Boltzmann transport with scattering in proportion to the density of states (r²SCAN's bands fitted to HSE06's, with spin-orbit coupling) predicts that Sr3SnI2 (C2/m) (temperature: 900, bands: hse06) has a thermoelectric power of the undoped compound at 900 K, with relaxation time inversely proportional to the density of states of -401 μV K⁻¹.